crystal	space group	case	functional	remark	result
Sr2Ni3	-	thin film exposing the (100) face, approx. thickness 8 Å, Eu instead of the outermost Sr	HISS	doubtful: the cells may be in different spin or electronic states, so their differences needn't come from the stated change	DOS near E_F (about ±0.2 eV) 0.376 states/eV per atom
Rh4NiPdZn6	I4/mmm, tetragonal	-	optB88-vdW	doubtful: it includes the strain energy of another functional's geometry	energy of mixing ΔE_mix (reference states: Rh2PdZn3 and Rh2NiZn3, both in space group P4/mmm) 9.444 meV/atom